Compound	Space group	System	Theory	Remark	Result	measured
CdZn7SeTe7	Pm, No. 6	neutral zinc self-interstitial, 32 atoms per supercell, pure elements as reference	SevenNet-l3i5 (machine-learned potential)	-	formation enthalpy 1.12 eV	-
SrZnO2 (strontium zincate)	Pna2_1, No. 33	(0 1 0)-oriented surface, film thickness 10.8 Å	r2SCAN meta-GGA	doubtful: it includes the strain energy of another functional's geometry	specific surface energy 0.75 J m⁻²	-
Mn3Fe3Ge2	P-6m2, No. 187	indium at the germanium position (site 1 of 2), site fraction 1/6	DFT (PBEsol)	-	density of states within about 0.4 eV of the Fermi energy 0.962 states/eV per atom; spin polarisation near the Fermi level 10.07 %; cell spin magnetic moment 30.67 μ_B; largest on-site spin moment 1.765 μ_B	-
CaNiGa6	P4/mmm	-	HISS	-	density of states within about 0.4 eV of the Fermi energy 0.215 states/eV per atom	-
K2Pd3Te4(1 1 0)	Fmmm, No. 69	film thickness 11.4 Å	revTPSS	doubtful: it includes the strain energy of another functional's geometry	specific surface energy 0.56 J m⁻²	-
PtAgF6	R-3, No. 148	chlorine at the fluorine position, site fraction 1/24	rev-vdW-DF2	-	density of states within about 0.4 eV of the Fermi energy 0.708 states/eV per atom	-
Ag5Al2	R-3m	(0001) surface, 15.8 Å film	optB88-vdW	-	calculated bandgap 0.00 eV	-
Ag4Br3I	I-42m	neutral I vacancy, 32-atom cell	r2SCAN meta-GGA	doubtful: the cell, or its vacuum, may be too small for this result	average outward relaxation of the first-neighbor shell around the defect 1.264 Å; maximum host-atom displacement Δr_max 1.335 Å	-
TaNbPd	P4/nmm, No. 129	-	DFT (PBEsol)	-	minimum optical phonon frequency ω_min at the Γ point (imaginary modes negative) 78.49 cm^-1	-
TiNb2WC2	Pm, No. 6	neutral titanium self-interstitial, periodic cell with 24 atoms	DFT (PBEsol)	-	density of states within about 0.4 eV of the Fermi energy 0.489 states/eV per atom	-
V2Ir3Pt3	P-6m2, No. 187	molybdenum at the vanadium position (site 2 of 2), site fraction 1/6	r2SCAN meta-GGA	-	unit cell dimension a 5.500 Å; c-axis lattice parameter 4.378 Å; average bond length at the dopant site (12 nearest neighbors) 2.732 Å; atomic volume change ΔΩ/Ω0 0.790 %	-
V2ZnN(11-20)	R-3m, No. 166	film thickness 4.3 Å	r2SCAN meta-GGA	-	specific surface energy 2.35 J m⁻²	-
ordered Ga0.75Al0.25Sb	C222_1, No. 20	neutral gallium-site vacancy (site 1 of 2), 32 atoms per supercell, pure elements as reference	DFT-LDA	doubtful: it includes the strain energy of another functional's geometry	formation enthalpy 2.65 eV	-
TiVO4	C2/m	-	PET-OMat-S (machine-learned potential)	-	V/N 12.2 A^3/atom	-
B11 TiAg	P4/nmm, No. 129	tin at the silver position, site fraction 1/16	DFT-LDA	-	density of states within about 0.4 eV of the Fermi energy 0.631 states/eV per atom	-
MgZn5S5Se	P3m1, No. 156	neutral sulfur-site vacancy (site 3 of 5), 36 atoms per supercell, pure elements as reference	r²SCAN+D3(BJ)-ATM	-	formation enthalpy 4.46 eV	-
SrAu10Zn2	P-1, No. 2	neutral zinc on the gold site (site 2 of 6), periodic cell with 26 atoms	BEEF-vdW	-	density of states within about 0.4 eV of the Fermi energy 0.283 states/eV per atom	-
Ta5W(0 1 0)	Cmmm, No. 65	film thickness 20.8 Å	r2SCAN meta-GGA	-	electron work function 4.87 eV	-
WRuGe2	Fm-3m, No. 225	-	DFT (PBEsol)	without LO-TO splitting	highest phonon wavenumber at q = 0 (without LO–TO splitting) 211 cm^-1	-
CdCl2-type CdBr2	R-3m	sheet, 3 layers	HSE06@PBE	-	conduction band minimum below the vacuum level 3.89 eV	-
U2PN2	I4/mmm	-	HSE06 hybrid DFT	-	density of states within about 0.4 eV of the Fermi energy 0.457 states/eV per atom; spin polarisation near the Fermi level 93.96 %; largest on-site spin moment 1.171 μ_B	U2PN2 (P-3m1): ordered moment = 1.7 μB (for U, 4.2 K)
beta-wolfram	-	substitutional lanthanum dopant (12-fold site), x_La = 6.25%	MGGAC	-	density of states within about 0.4 eV of the Fermi energy 0.636 states/eV per atom	-
AlN (aluminium nitride)	-	palladium at the aluminum position, site fraction 1/36	HLE16	-	cell spin magnetic moment 3 μ_B; largest on-site spin moment 1.148 μ_B	-
YbPdPt4	Cmmm	-	SevenNet-0 (machine-learned potential)	-	θD from elastic constants 226.7 K	-
Na3LiWO5(1 1 0)	P-1, No. 2	film thickness 8.7 Å	GAM	doubtful: it includes the strain energy of another functional's geometry	specific surface energy 0.32 J m⁻²	-
Cs2HfBrI5	I4mm, No. 107	-	r²SCANh	-	calculated maximum bandgap in the neighbourhood of the Fermi energy 3.093 eV; calculated E_LUMO − E_HOMO 3.093 eV	-
ZnAl5S8	F-43m	Se substituting for S (next to 3 Al and 1 Zn), 1 in 32	WC	doubtful	density of states within about 0.4 eV of the Fermi energy 0.156 states/eV per atom	-
In3AlAs4	Pm	neutral As vacancy (site 2 of 8), 32-atom cell	DFT (PBEsol)	-	average outward relaxation of the first-neighbor shell around the defect -0.244 Å; maximum host-atom displacement Δr_max 0.739 Å	-
GaAl3As3Sb	Amm2, No. 38	-	r2SCAN meta-GGA	-	E_form -0.46 eV/atom	-
RuPt2Ni2Al5(1 1 0)	P4mm, No. 99	film thickness 4.2 Å	r2SCAN meta-GGA	-	avg. NN distance rNN 2.491 Å; extent of the slab's atomic coordinates along the surface normal 2.254 Å; minimum distance between any two atoms 2.443 Å	-
MoNiAu2	P4mm, No. 99	copper at the gold position (next to 8 Au and 4 Mo), site fraction 1/16	DFT (PBEsol)	doubtful: the cells may differ in a second way, such as a distortion that only some of them made, so their differences needn't come from the stated change	density of states within about 0.4 eV of the Fermi energy 0.665 states/eV per atom	-
YTiIr2Al	I-4m2, No. 119	-	DFT-LDA	-	density of states within about 0.2 eV of the Fermi energy 0.773 states/eV per atom	-